DFT-r2SCAN gives Ti3Co2PtGeSi2 (space group Amm2) (remark: doubtful: it includes the strain energy of another functional's geometry) an energy of mixing ΔE_mix (reference states: Ti3Co3GeSi2 and Ti3Pt3GeSi2, both in space group P31m) of -1.205 meV atom⁻¹.